Simulation summary

formula; functional; remark; ETS − EIS, with the adsorbed reactant as initial state [eV]; apparent activation energy relative to the gas-phase reactant [eV]
cleavage of fluorine from surface-bound AlF2I, with AlFI and F both staying adsorbed, on Al3Ta(110) terminated by aluminum; rev-vdW-DF2; "this method missed its lab check; the top lies below the separated reactants or products"; 0.75; -1.77